EuGd(PO4)2 in I-4m2
functional: r²SCAN
density-of-states mass of conduction electrons: 13 m0
electron effective density of states (Nc) at 300 K: 1.1e+21 per cm³
E_CBM(opposite spin) − E_CBM: 3.82 eV
effective mass (holes): 20 m0
m_h* (DOS): 17 m0
hole effective density of states (Nv) at 300 K: 1.8e+21 per cm³

C16H12MnN8 in C2/c
functional: r2SCAN+rVV10
density-of-states mass of conduction electrons: 6.0 m0
electron effective density of states (Nc) at 300 K: 3.7e+20 per cm³
energy difference from the first conduction band to the next with the same spin: 0.08 eV
m_h* (DOS): 17 m0
hole effective density of states (Nv) at 300 K: 1.7e+21 per cm³
valence-band separation E_v1 − E_v2 within the VBM spin channel: 0.30 eV

Sr2CaS3 in P-3m1
functional: r2SCAN+rVV10
density-of-states mass of conduction electrons: 1.0 m0
electron effective density of states (Nc) at 300 K: 2.6e+19 per cm³
ΔE to next CB: 1.71 eV
effective mass (holes): 0.93 m0
m_h* (DOS): 1.4 m0
hole effective density of states (Nv) at 300 K: 4.2e+19 per cm³

ZrP2Se6 in R3
functional: r2SCAN+rVV10
density-of-states mass of conduction electrons: 5.0 m0
electron effective density of states (Nc) at 300 K: 2.8e+20 per cm³
ΔE to next CB: 0.29 eV
effective mass (holes): 1.7 m0
m_h* (DOS): 5.4 m0
hole effective density of states (Nv) at 300 K: 3.1e+20 per cm³